Computed values

Formula; System; Functional; Remark; Result
otherwise H-covered Ge(110); reaction Ga(C2H5)3(g) → Ga(C2H5)2* + C2H5* (dissociative adsorption) at two bonded surface atoms (bare Ge and bare Ge), 1.36 nm² cell; transition-state theory on HSE06-D3(BJ)//r²SCAN+rVV10 with a ωB97M-V cluster correction; "r2SCAN+rVV10 missed its lab check on barriers; a lower path may exist"; "log10 of the rate constant of crossing the barrier in s⁻¹ (from the adsorbed state, 300 °C) 10.4; log10 of the rate constant of crossing the barrier in s⁻¹ (from the adsorbed state, 400 °C) 10.7; log10 of the rate constant of crossing the barrier in s⁻¹ (from the adsorbed state, 500 °C) 11.0"
OH-terminated α-cristobalite SiO2(101) with 4.9 OH nm⁻² as single silanols; reaction O-H* + SnI4 → O-SnI3* + HI (first ligand exchange), periodic cell with a 1.63 nm² cross section; transition-state theory on r²SCAN+rVV10; this method missed its lab check on barriers; "log10 of the rate constant of crossing the barrier in s⁻¹ (from the adsorbed state, 300 °C) 2.2; log10 of the rate constant of crossing the barrier in s⁻¹ (from the adsorbed state, 400 °C) 3.5"
(001)-oriented Si with an otherwise H-saturated 2×1 surface reconstruction; reaction F* + H* → HF(g) (recombinative desorption) at facing atoms of two dimer rows (Si-F and Si-H), periodic cell with a 2.36 nm² cross section; transition-state theory on r²SCAN+rVV10; this method missed its lab check on barriers; "log10 of the rate constant of crossing the barrier in s⁻¹ (400 °C) -11.3; log10 of the rate constant of crossing the barrier in s⁻¹ (600 °C) -5.6; log10 of the rate constant of crossing the barrier in s⁻¹ (800 °C) -2.1; log10 of the rate constant of crossing the barrier in s⁻¹ (1000 °C) 0.4"
HfF4 (100); ligand transfer F* + In(CH3)3 → CH3* + InF(CH3)2, which hands CH3 to a top Hf atom (originally bonded to 6 F), lateral cell area of 1.52 nm²; transition-state theory on HSE06-D3(BJ)//r²SCAN+rVV10; "r2SCAN+rVV10 missed its lab check on barriers; the products lie above the transition state"; "log10 of the rate constant of crossing the barrier in s⁻¹ (from the adsorbed state, 150 °C) 11.5; log10 of the rate constant of crossing the barrier in s⁻¹ (from the adsorbed state, 250 °C) 11.7; log10 of the rate constant of crossing the barrier in s⁻¹ (from the adsorbed state, 350 °C) 11.9"
(0001)-oriented beta-Si3N4 with surface concentrations of 6.0 NH2/nm2 and 6.0 NH/nm2; "reaction Ga-N-H* + AlCl3 → Ga-N-AlCl2* + HCl (next cycle's ligand exchange; following N-H* + GaMe3 → N-GaMe2* + CH4 and then N-GaMe2* + NH3 → N-GaMe(NH2)* + CH4 and then N-GaMe(NH2)* + NH3 → N-Ga(NH2)2* + CH4; the grafted Ga is bonded to one N and one NH2 of the surface), periodic cell with a 1.50 nm² cross section"; transition-state theory on rev-vdW-DF2//r²SCAN+rVV10; "r2SCAN+rVV10 missed its lab check on barriers; a higher saddle may lie on the way; other bonds change too; the products lie above the transition state"; "log10 of the rate constant of crossing the barrier in s⁻¹ (from the adsorbed state, 100 °C) 7.7; log10 of the rate constant of crossing the barrier in s⁻¹ (from the adsorbed state, 200 °C) 8.9; log10 of the rate constant of crossing the barrier in s⁻¹ (from the adsorbed state, 300 °C) 9.7; log10 of the rate constant of crossing the barrier in s⁻¹ (from the adsorbed state, 400 °C) 10.2"
monoclinic HfO2(-111) bearing 2.3 terminal OH and 2.3 bridging OH per nm² (hydroxylated); reaction O-H* + TaF5 → O-TaF4* + HF (first ligand exchange), periodic cell with a 1.31 nm² cross section; transition-state theory on r²SCAN+rVV10; "this method missed its lab check on barriers; a higher saddle may lie on the way; a lower path may exist; the products lie above the transition state"; "log10 of the rate constant of crossing the barrier in s⁻¹ (from the adsorbed state, 100 °C) -4.0; log10 of the rate constant of crossing the barrier in s⁻¹ (from the adsorbed state, 200 °C) -0.5; log10 of the rate constant of crossing the barrier in s⁻¹ (from the adsorbed state, 300 °C) 1.7; log10 of the rate constant of crossing the barrier in s⁻¹ (from the adsorbed state, 400 °C) 3.3"
amorphous Si2N2O with 1.7 NH2, 3.4 OH and 3.4 NH per nm²; reaction NH2* + H2O → OH* + NH3 (surface group's replacement), periodic cell with a 1.18 nm² cross section; transition-state theory on HSE06-D3(BJ)//r²SCAN+rVV10; "not checked against measurements; its edge-sharing tetrahedra may be unusually reactive; one patch of a glass that a learned potential made"; "log10 of the rate constant of crossing the barrier in s⁻¹ (from the adsorbed state, 300 °C) 1.9; log10 of the rate constant of crossing the barrier in s⁻¹ (from the adsorbed state, 400 °C) 3.5"
H-covered Si(001)-2×1 with rebonded SB steps; reaction H* + H* → H2(g) (recombinative desorption) at the two atoms of the upper terrace's last dimer (Si-H and Ge-H), 4.73 nm² cell; transition-state theory on r²SCAN+rVV10; this method missed its lab check on barriers; "log10 of the rate constant of crossing the barrier in s⁻¹ (400 °C) -2.5; log10 of the rate constant of crossing the barrier in s⁻¹ (600 °C) 1.2; log10 of the rate constant of crossing the barrier in s⁻¹ (800 °C) 3.5; log10 of the rate constant of crossing the barrier in s⁻¹ (1000 °C) 5.1"